Calculated properties

Zr2Ni3AgAl2 (P3m1, #156); r2SCAN meta-GGA; interband ε2 (0.5 eV): 42; interband ε2 (0.75 eV): 37; interband ε2 (1 eV): 26; interband ε2 (1.25 eV): 17; interband ε2 (1.5 eV): 14; interband ε2 (2 eV): 17
GdMg3 (Fm-3m, #225); r2SCAN meta-GGA; interband ε2 (3 eV): 12; interband ε2 (5 eV): 4.5
Ca2Ni3Rh (R-3m); r2SCAN meta-GGA; interband ε2 (3 eV): 9.5; interband ε2 (5 eV): 6.7
Au4Ga3 (I4/mmm); r2SCAN meta-GGA; interband ε2 (3 eV): 14; interband ε2 (5 eV): 5.0
ScHf2InN (P4/mmm, #123); r2SCAN meta-GGA; interband ε2 (0.5 eV): 20; interband ε2 (0.75 eV): 23; interband ε2 (1 eV): 21; interband ε2 (1.25 eV): 17; interband ε2 (1.5 eV): 14; interband ε2 (2 eV): 14
Y5NbN6 (C2/m, #12); r2SCAN meta-GGA; interband ε2 (0.5 eV): 21; interband ε2 (0.75 eV): 6.0; interband ε2 (1 eV): 3.6; interband ε2 (1.25 eV): 2.5; interband ε2 (1.5 eV): 2.2; interband ε2 (2 eV): 2.3
Ca7Ge3N2 (Cmmm, #65); r2SCAN meta-GGA; interband ε2 (0.5 eV): 6.3; interband ε2 (0.75 eV): 5.2; interband ε2 (1 eV): 4.0; interband ε2 (1.25 eV): 4.3; interband ε2 (1.5 eV): 5.9; interband ε2 (2 eV): 8.9
CaCuZn2 (Cmcm, #63); r2SCAN meta-GGA; interband ε2 (3 eV): 12; interband ε2 (5 eV): 2.8
FeNi (Pmma); r2SCAN meta-GGA; interband ε2 (0.5 eV): 11; interband ε2 (0.75 eV): 15; interband ε2 (1 eV): 18; interband ε2 (1.25 eV): 17; interband ε2 (1.5 eV): 23; interband ε2 (2 eV): 28
DyNi2Ge2 (I4/mmm); r2SCAN meta-GGA; interband ε2 (0.5 eV): 55; interband ε2 (0.75 eV): 31; interband ε2 (1 eV): 20; interband ε2 (1.25 eV): 13; interband ε2 (1.5 eV): 11; interband ε2 (2 eV): 9.0
BaPd2Au (R-3m, #166); r2SCAN meta-GGA; interband ε2 (0.5 eV): 32; interband ε2 (0.75 eV): 21; interband ε2 (1 eV): 14; interband ε2 (1.25 eV): 24; interband ε2 (1.5 eV): 24; interband ε2 (2 eV): 19
Cs2Na(CO3)2 (R-3m, #166); r2SCAN meta-GGA; interband ε2 (3 eV): 0.00; interband ε2 (5 eV): 0.00
Ca2RhAgC (P4/mmm, #123); r2SCAN meta-GGA; interband ε2 (3 eV): 9.0; interband ε2 (5 eV): 3.1
BaNiIn4 (Pmma, #51); r2SCAN meta-GGA; interband ε2 (0.5 eV): 38; interband ε2 (0.75 eV): 37; interband ε2 (1 eV): 45; interband ε2 (1.25 eV): 38; interband ε2 (1.5 eV): 32; interband ε2 (2 eV): 24
K2Sc2Sb2O (I4/mmm, #139); r²SCAN+rVV10; interband ε2 (0.5 eV): 4.8; interband ε2 (0.75 eV): 3.4; interband ε2 (1 eV): 3.3; interband ε2 (1.25 eV): 5.1; interband ε2 (1.5 eV): 4.6; interband ε2 (2 eV): 5.4
CaAu2GaGe (P4/nmm, #129); r2SCAN meta-GGA; interband ε2 (3 eV): 9.5; interband ε2 (5 eV): 6.5
Zr2Cu7 (C2/m); r2SCAN meta-GGA; interband ε2 (0.5 eV): 80; interband ε2 (0.75 eV): 52; interband ε2 (1 eV): 45; interband ε2 (1.25 eV): 45; interband ε2 (1.5 eV): 30; interband ε2 (2 eV): 17
CuNi5S8 (F-43m, #216); r2SCAN meta-GGA; interband ε2 (3 eV): 9.4; interband ε2 (5 eV): 3.8
ScCuAu (I4mm, #107); r2SCAN meta-GGA; interband ε2 (0.5 eV): 9.3; interband ε2 (0.75 eV): 7.9; interband ε2 (1 eV): 8.2; interband ε2 (1.25 eV): 14; interband ε2 (1.5 eV): 20; interband ε2 (2 eV): 15
Y2NiAu3Ga4 (P-4m2); r2SCAN meta-GGA; interband ε2 (0.5 eV): 63; interband ε2 (0.75 eV): 35; interband ε2 (1 eV): 23; interband ε2 (1.25 eV): 18; interband ε2 (1.5 eV): 18; interband ε2 (2 eV): 14
LaRhIrAl5 (Imm2, #44); r2SCAN meta-GGA; interband ε2 (3 eV): 10; interband ε2 (5 eV): 8.2
WMo2Fe (Cmmm); r2SCAN meta-GGA; interband ε2 (0.5 eV): 93; interband ε2 (0.75 eV): 66; interband ε2 (1 eV): 53; interband ε2 (1.25 eV): 40; interband ε2 (1.5 eV): 33; interband ε2 (2 eV): 28
Mg3CoAl3Si2 (P-62m, #189); r2SCAN meta-GGA; interband ε2 (3 eV): 31; interband ε2 (5 eV): 6.7
La3Cu2Ga7 (R-3m, #166); r2SCAN meta-GGA; interband ε2 (3 eV): 17; interband ε2 (5 eV): 8.5
ZrNiRhIr (Pmmm, #47); r2SCAN meta-GGA; interband ε2 (0.5 eV): 33; interband ε2 (0.75 eV): 41; interband ε2 (1 eV): 40; interband ε2 (1.25 eV): 34; interband ε2 (1.5 eV): 24; interband ε2 (2 eV): 22
La2NiBeI (P-6m2, #187); r²SCAN+rVV10; interband ε2 (0.5 eV): 22; interband ε2 (0.75 eV): 35; interband ε2 (1 eV): 37; interband ε2 (1.25 eV): 24; interband ε2 (1.5 eV): 19; interband ε2 (2 eV): 12
La2CuGa3 (Pmm2); r2SCAN meta-GGA; interband ε2 (3 eV): 9.4; interband ε2 (5 eV): 9.3
CuAuGa2Te4 (I-42m, #121); r²SCAN+rVV10; interband ε2 (0.5 eV): 3.4; interband ε2 (0.75 eV): 3.8; interband ε2 (1 eV): 5.4; interband ε2 (1.25 eV): 7.7; interband ε2 (1.5 eV): 8.1; interband ε2 (2 eV): 5.5
Sc4Ru2PdGa (R-3m, #166); r2SCAN meta-GGA; interband ε2 (3 eV): 13; interband ε2 (5 eV): 10
LaPdGe (P-6m2, #187); r2SCAN meta-GGA; interband ε2 (0.5 eV): 54; interband ε2 (0.75 eV): 23; interband ε2 (1 eV): 27; interband ε2 (1.25 eV): 27; interband ε2 (1.5 eV): 22; interband ε2 (2 eV): 10
Sr2CoTiO6 (P4/mmm, #123); r²SCAN+U; interband ε2 (0.5 eV): 3.7; interband ε2 (0.75 eV): 3.2; interband ε2 (1 eV): 3.4; interband ε2 (1.25 eV): 3.9; interband ε2 (1.5 eV): 3.7; interband ε2 (2 eV): 7.9
MgCu2Si (Cmcm, #63); r2SCAN meta-GGA; interband ε2 (3 eV): 11; interband ε2 (5 eV): 6.2